We ran r2SCAN molecular dynamics on one impact of a neutral 25 eV Kr atom on pristine (-111) facet of m-HfO2 (normal incidence, aimed 0.1 Å from the highest Hf atom, on a line passing 1.69 Å from O at the top and 0.10 Å from Hf 0.9 Å below the top, slab at 0 K) (remark: not checked against measurements; one trajectory, not a mean) and found that its final count N_broken of broken slab bonds is 0.00.
When the reaction AlH(hfac)* → Al(hfac)* + H* on Cu(111) (hfac: hexafluoroacetylacetonate) is calculated with rev-vdW-DF2 (remark: this method puts whole depositions too far uphill), the reaction energy for separately adsorbed reactants and products is -0.07 eV.
We ran HSE06 on r2SCAN+rVV10 geometries on ZrO2:(Ge,Sn) in the polar Pca2₁ phase, on 6.25% and 6.25% of cation sites respectively (zero stress, one Zr28Ge2Sn2O64 special quasirandom structure (SQS)) (remark: not checked against measurements) and found that its calculated band-gap energy (counting any defect levels) is 5.45 eV.
We ran rev-vdW-DF2 on the reaction NH2* → NH* + H* on Si-terminated tetragonal MoSi2(112) precovered with 16.9 Si per nm² (1.24 nm² cell) (remark: the layer has a lower arrangement that the search missed; the surface itself rearranges; counts from the reactant's rearranged layer) and found that its zero-point vibrational energy correction to the forward reaction barrier is -0.19 eV.
We ran HSE06 on interstitial Si near the interface of HfO2/SiO2 on Si(001) (1.3 Å into the amorphous HfO2 from interface 2, the first interface of SiO2 with HfO2, bonded to 1 Hf + 3 O at charge +2, bonded to 3 O + 1 Si at charge 0) (remark: one site in one model; includes a wider rearrangement of the stack; its depth differs with its charge; this method missed its lab check; includes rebonding) and found that its ε_vert(+2→+1) − EV(Si) is 1.89 eV, its reorganization energy in the final charge state, q = +2 → +1 is 0.89 eV and its offset ΔQ of the potential energy minima in the configuration coordinate diagram, +2/+1 is 3.7 amu^½ Å.
We ran HSE06 on r2SCAN geometries on a Ga atom (bonded to 4 O; 3.90 Å from the defect) at interstitial H (charge +1; as a hydroxyl; nearest metals Ga at 2.5 Å, Ga at 2.6 Å, Ga at 2.6 Å, Ga at 3.1 Å and Ga at 3.2 Å) in amorphous In-Ga-Zn-O (In:Ga:Zn = 1:4:1) (remark: such values missed their lab check; a learned potential made the glass) and found that its nuclear quadrupole coupling constant C_Q of ⁷¹Ga is 17.2 MHz.
We ran HISS on the Ge_Si–P_Si center in β-N4Si3 (total spin moment of 0 μB in the -1 charge state and 1 μB in the -2 charge state, with a metastable structure in the -2 charge state) (remark: it has rearranged away from the named sites; one charge is never the lowest (negative U); from an extrapolated curve; such barriers missed their lab check, and real ones can be far lower) and found that its activation barrier for capture of an electron at charge -1, Marcus model is 0.18 eV.
We ran r2SCAN+rVV10 on the etch step (*O)SiF3 + H2O(g) → *OH + SiF3(OH)(g) (H2O breaking the last Si-O back bond; once the site has reacted with 1 HF) on α-quartz SiO2(0001) with 9.7 F per nm² (1.44 nm² cell) (remark: charges from the smooth valence density) and found that its Bader charge QB (reacting Si, TS) is 3.29 e and its Bader charge QB (reacting H, TS) is 0.68 e.